Al3Cu4Ir3(100) surface (P2/m), d_slab = 5.6 Å; vdW-DF-C09; density of states within about 0.2 eV of the Fermi energy: 0.492 states/eV per atom
Sc6Zn5Sn, (010) film, about 7 Å thick ({110} on the underlying cubic axes), with Mg for the outermost Sc; DFT (r2SCAN); density of states within about 0.2 eV of the Fermi energy: 0.497 states/eV per atom